Q: What does r2SCAN+rVV10 give for Ru on Pb's site in rock-salt PbSe (space group Fm-3m) (remark: the spin is unsure)?
A: The local moment on the Ru atom (charge +1, in its PAW sphere) is 0.74 μB.